First-principles data

ScK3H2F4 in C2/m | PET-MAD-S 1.6 (machine-learned potential) | atomic volume: 17.5 Å3/atom
AgHfGe2 in P4/nmm, (101) surface plane, thickness t = 7.1 Å | DFT-HSE06 | computed bandgap: 0.00 eV